Compound	Symmetry	Functional	Remark	Result
MgAl2PbO6	R3	PBEsol	-	effective mass of electrons 0.32 m₀
CsGe2KSb2	P3m1	PET-OMat-S (machine-learned potential)	without LO-TO splitting	ω_max(Γ) 209 cm⁻¹